Computed values

## Pt2SSe3 (Pm), neutral Se vacancy (site 3 of 3), 24-atom cell, from the pure elements
PBE+D3(BJ) results
ΔEf: 2.04 eV

## Ge, neutral single vacancy, pure-element reservoirs, 32-atom supercell
DFT (PBE) results
remark: doubtful
ΔEf: 2.59 eV
experimental value: Ge (Fd-3m): vacancy formation energy = 192.9 kJ/mol

## 8H-ZnS (P6_3mc, #186), neutral zinc-site vacancy (site 2 of 4), S-rich limit, 48-atom supercell
DFT (PBEsol) results
remark: doubtful
ΔEf: 2.47 eV

## TiNbRu2 (Fm-3m, #225), neutral titanium-site vacancy, pure-element reservoirs, 32-atom supercell
DFT (PBE) results
ΔEf: 1.71 eV

## MoGeSi (I4mm, #107), neutral germanium-site vacancy, pure-element reservoirs, 27-atom supercell
DFT-LDA results
remark: doubtful: it includes the strain energy of another functional's geometry
ΔEf: 2.73 eV

## Zn2Hg2S3Se (Pmm2), neutral Se vacancy, 32-atom cell, from the pure elements
r2SCAN meta-GGA results
remark: doubtful: it includes the strain energy of another functional's geometry
ΔEf: 1.89 eV

## Y2InN3 (I4/mmm), neutral Li interstitial, 30-atom cell, from the pure elements
DFT (PBEsol) results
remark: doubtful
ΔEf: 1.97 eV

## Sb2SSeI2 (Pmn2_1, #31), neutral interstitial sulfur, pure-element reservoirs, 24-atom supercell
r²SCAN+D4 results
remark: doubtful: it includes the strain energy of another functional's geometry
ΔEf: 1.43 eV

## MnNiP2S6 (C2), neutral Mn-on-P antisite, 30-atom cell, from the pure elements
rev-vdW-DF2 results
ΔEf: -0.26 eV

## HfSiC2 (P3m1, #156), neutral carbon-site vacancy (next to 1 Hf and 3 Si), pure-element reservoirs, 32-atom supercell
r2SCAN meta-GGA results
ΔEf: 2.34 eV

## Bi2Sb2Se3Te3, neutral antimony-site vacancy (next to 1 Se and 5 Te) in a sheet, pure-element reservoirs, 20-atom supercell
DFT-LDA results
remark: doubtful: it includes the strain energy of another functional's geometry
ΔEf: 2.05 eV

## CaPbMo2O8 (I-4), neutral Cu interstitial, 24-atom cell, from the pure elements
RPBE results
remark: doubtful: it includes the strain energy of another functional's geometry
ΔEf: 3.54 eV

## B6P (R-3m), neutral P-on-B antisite (next to 5 B and 1 P), 28-atom cell, P-rich
PBE+D3(BJ) results
remark: doubtful: it includes the strain energy of another functional's geometry
ΔEf: 4.58 eV

## ordered Sc0.75Al0.25N (R-3m, #166), neutral nitrogen-site vacancy (next to 3 Al and 3 Sc), pure-element reservoirs, 32-atom supercell
r2SCAN meta-GGA results
ΔEf: 3.71 eV

## B2 CoFe (Pm-3m), neutral Co vacancy, 32-atom cell, Co-rich
DFT (PBE) results
ΔEf: 1.56 eV

## ordered Si0.5Ge0.5 (Pmma, #51), neutral silicon-site vacancy, Si-rich limit, 32-atom supercell
DFT (PBE) results
ΔEf: 3.11 eV

## C3Si2 (R3m, #160), neutral carbon-site vacancy (site 3 of 6), Si-rich limit, 40-atom supercell
DFT (PBE) results
remark: doubtful: it includes the strain energy of another functional's geometry
ΔEf: 1.54 eV

## MgLa2Ni2 (P4/mbm, #127), neutral lanthanum-site vacancy, pure-element reservoirs, 30-atom supercell
PET-OMat-S (machine-learned potential) results
ΔEf: 3.00 eV

## Bi3SbTe6 (Cm, #8), neutral bismuth-site vacancy (site 1 of 3), pure-element reservoirs, 30-atom supercell
optB88-vdW results
remark: doubtful: it includes the strain energy of another functional's geometry
ΔEf: 2.41 eV

## TaNbSSe3 (P3m1, #156), neutral tantalum-site vacancy, pure-element reservoirs, 24-atom supercell
r²SCAN+rVV10 results
remark: doubtful: it includes the strain energy of another functional's geometry
ΔEf: 4.03 eV

## Ga4Te2SeS (P3m1), neutral H interstitial, 32-atom cell, from the pure elements
PBE+D3(BJ) results
ΔEf: 1.20 eV

## ordered PtGe0.25Si0.75 (Pm, #6), neutral platinum-site vacancy (site 1 of 4), pure-element reservoirs, 32-atom supercell
r2SCAN meta-GGA results
ΔEf: 1.81 eV

## ZrNCl (R-3m), neutral Cl vacancy, 24-atom cell, from the pure elements
SCAN results
remark: doubtful: it includes the strain energy of another functional's geometry
ΔEf: 3.94 eV

## Ge5Si (P6_3mc, #186), neutral germanium-site vacancy (site 1 of 5), Ge-rich limit, 36-atom supercell
MACE-MPA-0 (machine-learned potential) results
ΔEf: 2.07 eV